Computed values

We ran r²SCAN on Cd₂OSe (I-42d, #122) and found that its calculated direct gap E_g,dir is 0.279 eV.
We ran PET-OMat-S (machine-learned potential) on Co₂SbPO₆ (Cmcm, #63) (remark: not the ground state) and found that its min. optical phonon freq. at Γ (imag. as negative) is -33.31 cm^-1.
When CaFePtSi2 (I-4m2) is calculated with PBEsol+DMFT, the largest long-lived d-shell local moment in the paramagnetic state is 0.333 μ_B, the largest instantaneous d-shell magnetic moment is 1.735 μ_B and the mass enhancement factor is 1.317.
When barium bismuth sulfide (Ba₂Bi₂S₇) (Imma, #74) is calculated with GGA-PBEsol, the V/N is 27.6 A^3/atom.